Computed values

| Formula | Space group | Case | Functional | Remark | Result |
|---|---|---|---|---|---|
| wurtzite AlN | - | Ga(Al)–N(i) complex, charge +1, spin 1, about Cs symmetry, nucleus: N with 1 N at 1.27 Å and 2 Al at 1.88 Å, part of the defect, 1.27 Å from the atom with the most spin | HSE | - | isotropic ¹⁴N hyperfine coupling a 10.0 MHz; axial ¹⁴N hyperfine coupling b (A∥ = a + 2b) 12.1 MHz; quadrupole coupling eQVzz/h of ¹⁴N -1.46 MHz; field-gradient asymmetry η 0.29; net spin on the atom (in its Voronoi cell) 0.782 electrons; net s spin on the atom (in its PAW sphere) 0.017 electrons |
| wurtzite GaN | P63mc | F on N's site next to Zn on Ga's site, charge 0, spin 1/2, about C1 symmetry, nucleus: N with 4 Ga at 1.94 to 1.96 Å, 1.96 Å from the atom with the most spin, the higher in isotropic coupling's size of 2 such | DD-PBE0 on HSE06 geometries | this charge is never the stable one | isotropic ¹⁴N hyperfine coupling a 29.2 MHz; axial ¹⁴N hyperfine coupling b (A∥ = a + 2b) 2.85 MHz; quadrupole coupling eQVzz/h of ¹⁴N -0.09 MHz; net spin on the atom (in its Voronoi cell) 0.065 electrons |
| c-BN | - | Mn(B), charge -1, spin 5/2, about Td symmetry, nucleus: N with 4 B at 1.54 to 1.57 Å, 3.99 Å from the atom with the most spin, mean of 12 alike | DD-PBE0 on HSE06 geometries | - | isotropic ¹⁴N hyperfine coupling a 0.90 MHz; axial ¹⁴N hyperfine coupling b (A∥ = a + 2b) 0.16 MHz; quadrupole coupling eQVzz/h of ¹⁴N -0.54 MHz; net spin on the atom (in its Voronoi cell) 0.007 electrons |